Calculated properties

formula & space group & case & functional & work function [eV] \\
\hline
Nb$_5$In & P4/mmm, #123 & (110) surface, 4.8 Å thick & r2SCAN meta-GGA & 4.48 \\
Ca$_2$PdAu & - & slab model of the (010) surface, with a thickness of about 9 Å, orientation given in the ordered crystal's own axes & HISS+SOC & 3.00 \\